| formula | symmetry | case | method | remark | result |
|---|---|---|---|---|---|
| H4SnP2F2 | C2/m | - | HSE06+D3(BJ) | without LO-TO splitting | highest Γ-point phonon frequency 2521 1/cm |
| InGaAlBN4 | I-4 | - | GGA-PBEsol | - | static k value 11.4 |
| BeHgPb2As4 | I-42m | - | r²SCAN | without LO-TO splitting | highest Γ-point phonon frequency 468 1/cm |
| β-TaNO | - | - | EV93 | - | mean high-frequency relative permittivity 8.255; direction-averaged n(0) 2.873 |
| Ra2PdO3 | Immm | - | HSE | - | calculated bandgap 1.47 eV |
| Cd3ZnS4 | I-42m | - | Stillinger-Weber (force field) | - | wavenumber of the lowest-lying optical phonon at the Brillouin zone centre (negative if imaginary) 132.8 1/cm |
| SnGeTiO6 | P312 | - | GGA-PBEsol | without LO-TO splitting | highest Γ-point phonon frequency 713 1/cm |
| NaGaIn2Br6 | R-3 | lattice fixed to that of NaGaIn2Cl6 | r²SCAN | - | avg. NN distance rNN 2.635 Å; first-shell ⟨d⟩ at the Br site 2.478 Å |
| Ga4Te3Se | Pm | - | r2SCAN+D3(BJ) | - | directional harmonic mean hole mass ⟨1/mh*⟩⁻¹ 0.274 mₑ; G_VRH 17.27 GPa; Young's modulus E in the Hill approximation 42.69 GPa; maximum phonon frequency at Γ (simulation cell) 297.5 1/cm; mixing energy relative to GaSe and GaTe in the R3m structure 15.15 meV atom⁻¹; Poisson's ratio νH in the Hill approximation 0.236 |
| Cu3BiTe4 | C2/m | - | GGA-PBEsol | - | enthalpy of formation 0.02 eV per atom |
| Hf4C2SiSn | P-6m2 | - | MS2 | doubtful: it includes the strain energy of another functional's geometry | enthalpy of formation -0.80 eV per atom |
| PbNb2O6 | C2/m | - | WC | - | CBM effective mass 0.97 mₑ |